Crystal & System & Theory & Remark & Result \\
\hline
gas-phase reaction SiI3OCH(CH2N(CH3)2)(CH3) → SiIOCH(CH2N(CH3)2)(CH3) + I2 & - & r2SCAN+rVV10//PBE0-D3(BJ) & not checked against measurements & reaction enthalpy at 298 K 224.6 kJ mol⁻¹ \\
gas-phase reaction WO2Cl2 + HF → WO2FCl + HCl & - & ωB97M-V//PBE0-D3(BJ) & - & reaction enthalpy at 298 K -4.3 kJ mol⁻¹; Gibbs energy change on reaction at 298 K and 1 bar -7 kJ mol⁻¹; Gibbs energy change on reaction at 500 K and 1 bar -8 kJ mol⁻¹; Gibbs energy change on reaction at 700 K and 1 bar -10 kJ mol⁻¹ \\
the gas-phase reaction HfCp2Me2 + HF → HfCpMe2F + CpH & - & ωB97M-V//PBE0-D3(BJ) & not checked against measurements & reaction enthalpy at 298 K -24.3 kJ mol⁻¹; Gibbs energy change on reaction at 298 K and 1 bar -43 kJ mol⁻¹; Gibbs energy change on reaction at 500 K and 1 bar -55 kJ mol⁻¹; Gibbs energy change on reaction at 700 K and 1 bar -66 kJ mol⁻¹ \\
gas-phase reaction IrH(CO)4 + HCl → IrCl(CO)4 + H2 & - & r2SCAN-D4//ωB97X-D3(BJ) & the same calculation in ωB97M-V missed its lab check on transition metals' reaction enthalpies & enthalpy of reaction at 298 K 15.4 kJ mol⁻¹ \\
gas-phase reaction Al(Me-amd)Cl2 → AlCl2 + Me-amd & Me-amd: N,N'-dimethylacetamidinate & rev-vdW-DF2//PBE0-D3(BJ) & not checked against measurements & reaction enthalpy at 298 K 478.0 kJ mol⁻¹ \\
gas-phase reaction SiH2I2 + HCl → SiH2ClI + HI & - & PBE0-D3(BJ)//ωB97X-D3(BJ) & - & enthalpy of reaction at 298 K -9.2 kJ mol⁻¹ \\
the gas-phase reaction SiH3(NsBu2) → SiH(NsBu2) + H2 & - & CCSD(T)//PBE0-D3(BJ) & - & reaction enthalpy at 298 K 143.8 kJ mol⁻¹ \\
gas-phase reaction H2O + Si(NH2)(OSiH3)3 → NH3 + Si(OH)(OSiH3)3 & second reactant: a molecular model of an amino group on oxide; surface modeled: silicon oxynitride & CCSD(T)//ωB97X-D3(BJ) & not checked against measurements & enthalpy of reaction at 298 K -45.1 kJ mol⁻¹ \\
gas-phase reaction Al(C2H5)2(EtCp) → Al(C2H5)2(CH3) + cyclo[C(CH2)CHCHCHCH] & - & r2SCAN+rVV10//PBE0-D3(BJ) & not checked against measurements & reaction enthalpy at 298 K 163.8 kJ mol⁻¹ \\
the gas-phase reaction Ru(dmpd)2 → Ru(dmpd) + dmpd & dmpd: 2,4-dimethylpentadienyl & ωB97M(2)//PBE0-D3(BJ) & not checked against measurements; far from the other functionals & reaction enthalpy at 298 K 506.0 kJ mol⁻¹ \\
the gas-phase reaction Al(CH3CH(CH2)CH3)2(N(CH3)2) → Al(CH3CH(CH2)CH3)2 + N(CH3)2 & - & rev-vdW-DF2//PBE0-D3(BJ) & not checked against measurements & reaction enthalpy at 298 K 374.4 kJ mol⁻¹ \\
gas-phase reaction SiI3N(C(CH3)(NCH3))(CH3) → SiI3NHCH3 + CH3NCCH2 & - & CCSD(T)//PBE0-D3(BJ) & not checked against measurements & reaction enthalpy at 298 K 164.3 kJ mol⁻¹ \\
gas-phase ligand-exchange reaction ZrF4 + Si2H6 → ZrHF3 + SiH3SiH2F & - & r2SCAN-D4//ωB97X-D3(BJ) & not checked against measurements & enthalpy of reaction at 298 K 110.7 kJ mol⁻¹ \\
gas-phase reaction Zr(N(CH3)2)4 → ZrH(N(CH3)2)3 + CH3NCH2 & - & r2SCAN+rVV10//PBE0-D3(BJ) & not checked against measurements & reaction enthalpy at 298 K 193.1 kJ mol⁻¹ \\
gas-phase reaction MoO2F → MoO2 + F & - & CCSD(T)//PBE0-D3(BJ) & a large T1 diagnostic & reaction enthalpy at 298 K 566.6 kJ mol⁻¹ \\
gas-phase reaction AlMeCl2 + NH3 → AlCl2(NH2) + CH4 & - & ωB97M(2)//PBE0-D3(BJ) & not checked against measurements & reaction enthalpy at 298 K -88.0 kJ mol⁻¹ \\